Calculated properties

Within GGA-PBEsol, an interstitial F atom (Fᵢ) in cubic diamond (carbon) (defect charge of +1) (remark: from a small supercell, whose images affect the defect strongly) is found to have a F–C distance to the 2 nearest C neighbors of 1.34 Å and a distance from F to each of its 3rd to 4th closest C neighbors of 1.89 Å.